DFT results

Task: estimate the hybrid DFT (HSE06) result for SrPdBr6 in R-3.
Answer: elastic constant C33 37.70 GPa, elastic constant C44 11.25 GPa, Poisson's ratio (Hill average) 0.317, longitudinal speed of sound in a polycrystal 2.621 km/s, transverse speed of sound in a polycrystal 1.358 km/s and elastic Debye temperature 143.7 K

Task: estimate the DFT-PBEsol result for Ti<sub>2</sub>Ni<sub>4</sub>InGa in P4/mmm.
Answer: elastic constant C33 197.6 GPa, elastic constant C44 57.72 GPa, Poisson's ratio (Hill average) 0.361, longitudinal speed of sound in a polycrystal 5.398 km/s, transverse speed of sound in a polycrystal 2.517 km/s and elastic Debye temperature 356.6 K

Task: estimate the DFT (LDA) result for HfZr<sub>2</sub>Cu in P4/mmm.
Answer: elastic constant C33 168.0 GPa, elastic constant C44 74.19 GPa, Poisson's ratio (Hill average) 0.330, longitudinal speed of sound in a polycrystal 4.559 km/s, transverse speed of sound in a polycrystal 2.298 km/s and elastic Debye temperature 289.7 K

Q: What does BEEF-vdW give for AgSc<sub>2</sub>CSn in P4/mmm (at the lattice parameters of MgSc<sub>2</sub>CSn)?
A: The elastic constant C33 is 174.3 GPa, the elastic constant C44 is 44.88 GPa, the Poisson's ratio (Hill average) is 0.261, the longitudinal speed of sound in a polycrystal is 5.265 km/s, the transverse speed of sound in a polycrystal is 2.994 km/s and the elastic Debye temperature is 376.0 K.